r²SCAN predicts that HfIr3 (Pm-3m) has a crystallographic density D_x of 20.52 g/cc, a decomposition energy (negative if stable) of -132 meV per atom, a cohesion energy of 7.80 eV per atom and a total density of states (TDOS) at E_F of 0.65 per eV per atom.
r²SCAN gives a La2MnTaO6(011) slab (P2_1/c) a surface energy σ of 0.76 J/m2.
r²SCAN gives FeWN2 (P6_3/mmc) a cell volume per atom of 9.8 Å³ per atom.
r2SCAN+U gives La3Bi5O12 (P-1) a calculated E_gap of 2.01 eV.
r2SCAN+rVV10 gives the (0001) surface of TlInSeS (R3m) (remark: may be polar) a surface energy σ of 0.68 J/m2.
r²SCAN gives the (0001) surface of ZnHfO3 (R-3) a valence band maximum below the vacuum level of 6.70 eV.
r²SCAN predicts that SnSi2O5 (P2_1/c) has a ΔH_f of -2.58 eV per atom.
r²SCAN predicts that ZnMoO4 (P-1) has a modulus of rigidity of 28 GPa and an elastic modulus of 73 GPa.
r2SCAN+U predicts that a Ge3Mo2O9(102) slab (P-1) has a surface energy σ of 1.34 J/m2.
HSE06 with spin-orbit coupling gives Li3InSb2 (I-42d) a minimum direct gap minus fundamental gap from HSE06 with spin-orbit coupling of 0.13 eV and a HSE06 energy gap without minus with spin-orbit interaction of 0.22 eV.
r²SCAN predicts that a Mg2Ti7O2N7(001) slab (I4/mmm) has a r2SCAN energy change on adsorption of H2 without dissociation of -0.10 eV.
r²SCAN gives Co3Rh2Pd4 (C2/m) a modulus of rigidity of 67 GPa and an elastic modulus of 179 GPa.